DFT results

With rev-vdW-DF2, we obtain for the band of the scissor of CH2 bonded to C and N (mixed with the antisymmetric deformation of CH3 bonded to C; one mode per cell) at the reacting site before the step O-Hf(NEtMe)(OH)2* + H2O → O-Hf(OH)3* + HNEtMe (earlier: Hf(NEtMe)4 binds at O-H and loses NEtMe as HNEtMe, then H2O replaces the grafted group's NEtMe with OH, releasing HNEtMe (twice)) on α-cristobalite SiO2(101) with 4.9 single silanols per nm² (1.6 nm² cell) (remark: not checked against measurements) a surface-normal component of the infrared intensity per cell of 0.7 km/mol.